First-principles data

PBE gives ordered TiGe0.25Si1.75 (C2) (+1.2% uniaxial strain along [001]) a lattice constant a of 4.826 Å, a lattice constant b of 8.294 Å, a lattice constant c of 8.709 Å, a density of 4.390 g/cm³, a mean distance to the nearest neighbour of 2.563 Å and a shortest distance from Ge to its first shell of neighbours of 2.608 Å.
r2SCAN gives delafossite silver chromite (R-3m) a lattice constant a of 2.995 Å, a lattice constant c of 18.56 Å, a density of 6.630 g/cm³ and a mean distance to the nearest neighbour of 2.021 Å. In experiments on it, a = 2.985, c = 18.51 Å (delafossite type, X-ray diffraction) and the density is 6850 kg/m³.
PBEsol gives Al6ZnPd (Pmmm) (-1% uniaxial strain along [100]) a lattice constant a of 2.832 Å, a lattice constant b of 5.617 Å, a lattice constant c of 7.736 Å, a density of 4.504 g/cm³, a mean distance to the nearest neighbour of 2.714 Å and a shortest distance from Pd to its first shell of neighbours of 2.679 Å.
PBEsol gives NbZrHfN3 (I4mm) (+2% biaxial strain in the (001) plane) a lattice constant a of 3.225 Å, a lattice constant c of 13.39 Å, a density of 9.652 g/cm³, a mean distance to the nearest neighbour of 2.204 Å, a shortest distance from Zr to its first shell of neighbours of 2.182 Å and a longest distance from Zr to its first shell of neighbours of 2.312 Å.